Simulation summary

(100)-oriented Be4B surface (P4/nmm), 10.0 Å thick film; BEEF-vdW; vacuum work function 4.99 eV
Cd7S6Se (P1), substitutional Zn impurity at the Cd site (ZnCd) (site 4 of 7), substituted fraction x = 1/14; DD-RSH-CAM; computed largest eigenvalue gap in the neighborhood of the Fermi level 2.498 eV; computed energy of the lowest unoccupied state relative to the highest occupied state 2.498 eV
K4Ta3NbO12 (Im-3m); DD-RSH-CAM; computed largest eigenvalue gap in the neighborhood of the Fermi level 4.305 eV; computed energy of the lowest unoccupied state relative to the highest occupied state 4.305 eV
Ba3LaS4 (P2/c), neutral missing Ba atom (VBa) (site 3 of 3), periodic cell with 32 atoms; HSE; DOS within ~0.4 eV of EF 0.213 states/eV per atom
(100)-oriented BaHAt surface (P4/nmm), 14.2 Å thick film; GGA-PBEsol; specific surface energy 0.37 J m⁻²
(110)-oriented MgSnN2 surface (I-42d), 5.1 Å thick film; r²SCAN; valence band maximum below the vacuum level 4.99 eV
Ta3Nb4Fe (P4/mmm), neutral missing Ta atom (VTa) (14-fold site), periodic cell with 32 atoms; GGA-PBEsol; DOS within ~0.4 eV of EF 1.111 states/eV per atom; spin polarisation in the vicinity of the Fermi level 2.47 %; largest atomic spin magnetic moment 1.390 Bohr magnetons
(110)-oriented La4GeP2 surface (Cmcm), 8.1 Å thick film; vdW-DF3-opt2 (remark: doubtful: it includes the strain energy of another functional's geometry); specific surface energy 1.16 J m⁻²